DFT results

Hf3 Pd5(110) surface (space group P4/mmm), t_film = 4.8 Å by mBEEF (remark: doubtful: it includes the strain energy of another functional's geometry) -> E_surf 1.47 J m⁻²
Co3 Ni2 Pt1(001) surface (space group I4₁/amd), t_film = 10.5 Å by PBEsol+DMFT -> highest long-lived on-site d-electron moment in the paramagnetic (PM) phase 1.752 Bohr magnetons, largest instantaneous d-shell magnetic moment 1.924 Bohr magnetons
Co1 H6 Li1 Na2 (space group P-3m1) by PBEsol -> calculated Eg^dir 1.763 eV
Ni2CuAgIn2 (space group Amm2) by SG4 -> calculated Eg 0.00 eV
O4 Pt1 Sn1 (space group Cmmm) by LDA (remark: doubtful: it includes the strain energy of another functional's geometry) -> formation energy -1.46 eV per atom
Au2 Ga1 Te3(010) surface (space group Cc), t_film = 13.1 Å by WC -> work function φ 4.83 eV
Ga2 Mg1 Pt2 Zn2 (space group R-3m), neutral antisite Mg on the Ga sublattice (Mg_Ga), 28-atom simulation cell by r²SCAN -> average DOS within approximately ±0.4 eV of the Fermi level 0.256 states/eV per atom
Au2 Ni7 (space group P-31m), neutral Ni vacancy (V_Ni) (next to 6 Au and 6 Ni), 27-atom simulation cell by r²SCAN (remark: doubtful) -> net μ_spin per cell 15.16 Bohr magnetons
Pb1 Se2 Sr1 (space group R-3m) by r²SCAN -> cell length a 4.410 angstrom, cell length c 21.66 angstrom
Hg1 Pb2 Se4 Sn1 (space group P2/m) by PBEsol -> formation energy -0.39 eV per atom
Cu2 Ga7 Sr3(100) surface (space group C2/m), t_film = 13.7 Å by BEEF-vdW (remark: doubtful) -> average DOS within approximately ±0.2 eV of the Fermi level 0.397 states/eV per atom
Ag1 B1 S2 (space group I-42d) by r²SCAN -> CBM effective mass 0.37 m₀
Cr2 V3 W3, (010) thin film, ~8 Å slab cut parallel to the {110} planes of the tetragonal parent structure by r²SCAN -> work function φ 4.82 eV
Heusler MnCo₂Ge, In incorporated on the Ge sublattice (In_Ge), substituted fraction x = 1/8 by N12 (remark: doubtful: it includes the strain energy of another functional's geometry) -> substitution energy 1.51 eV
Co3 Ir3 Mo1 W1 (space group P-6m2), neutral Co vacancy (V_Co), 24-atom simulation cell by PBEsol -> avg. 1NN radial relaxation around the defect (+ outward, − inward) -0.001 angstrom, maximum displacement of a host atom from its unrelaxed position 0.064 angstrom
W4MoS6Te4 (space group Cm), sheet, 1 layer by LDA (remark: doubtful: it includes the strain energy of another functional's geometry) -> formation energy -0.60 eV per atom
Ge1 Mg4 Rh2 Sn1(11-20) surface (space group P-6m2), t_film = 4.4 Å by HSE06 (remark: doubtful: it includes the strain energy of another functional's geometry) -> E_surf 1.10 J m⁻²
Bi1 Pt2 Se3 (space group R-3m), In incorporated on the Bi sublattice (In_Bi), substituted fraction x = 1/4 by SevenNet-l3i5 (machine-learned potential) (remark: doubtful: it includes the strain energy of another functional's geometry) -> substitution energy -0.46 eV
Co5 Fe3 (space group P4mm), Cr incorporated on the Fe sublattice (Cr_Fe) (site 1 of 3), substituted fraction x = 1/12 by PBEsol (remark: doubtful) -> average DOS within approximately ±0.4 eV of the Fermi level 1.002 states/eV per atom, spin polarization near the Fermi level -50.74 %, net μ_spin per cell 58.41 Bohr magnetons, maximum site-projected spin moment 2.678 Bohr magnetons
Ag3In (space group Pmmn), (001) surface, 10.2 Å film by TM (remark: doubtful: it includes the strain energy of another functional's geometry) -> E_surf 1.01 J m⁻²
Ag3 Pt2 Sc3(10-10) surface (space group P-62m), t_film = 6.3 Å by rev-vdW-DF2 (remark: doubtful: it includes the strain energy of another functional's geometry) -> E_surf 1.90 J m⁻²
Al1 Cd1 Cl4 (space group P-1), two-dimensional crystal, 1-layer-thick film by sX-LDA -> calculated Eg^dir 3.799 eV
Ag6 Ga1 Sn1 (space group P4/mmm), Pd incorporated on the Ag sublattice (Pd_Ag) (next to 8 Ag and 4 Ga), substituted fraction x = 1/24 by r²SCAN -> average DOS within approximately ±0.4 eV of the Fermi level 0.298 states/eV per atom
ilmenite-type zinc metatitanate (space group R-3), Mg incorporated on the Ti sublattice (Mg_Ti), substituted fraction x = 1/8 by HSE06 -> calculated widest band gap in the vicinity of the Fermi level 4.045 eV, calculated electronic gap between occupied and empty levels 0.000 eV, net μ_spin per cell 2 Bohr magnetons, maximum site-projected spin moment 0.315 Bohr magnetons [experiment: undoped ZnTiO3 (R-3): band gap = 3.1 eV]